{"formula": "triclinic Hf2WO7", "sg": "P-1, no. 2", "xc": "r2SCAN", "magnetic moment [μB/atom]": 0.00}
{"formula": "Y2CuHfO6", "sg": "P21/m", "xc": "r2SCAN", "magnetic moment [μB/atom]": 0.00}
{"formula": "Ga5C4", "sg": "P2/m", "xc": "r2SCAN", "magnetic moment [μB/atom]": 0.00}
{"formula": "rhombohedral SrCaAgF5", "sg": "R-3m, no. 166", "xc": "r2SCAN", "magnetic moment [μB/atom]": 0.00}
{"formula": "Ag2TiNbS4", "sg": "P3", "xc": "r2SCAN+rVV10", "magnetic moment [μB/atom]": 0.00}
{"formula": "rhombohedral Fe3AsO6", "sg": "R3, no. 146", "xc": "r2SCAN+U", "remark": "the magnetic order is undecided", "magnetic moment [μB/atom]": 0.50}
{"formula": "Mn2SnSiO6", "sg": "I41/acd", "xc": "r2SCAN+U+rVV10", "remark": "the magnetic order is undecided", "magnetic moment [μB/atom]": 0.00}
{"formula": "orthorhombic YFeSc2O6", "sg": "Ibca, no. 73", "xc": "r2SCAN+U", "magnetic moment [μB/atom]": 0.00}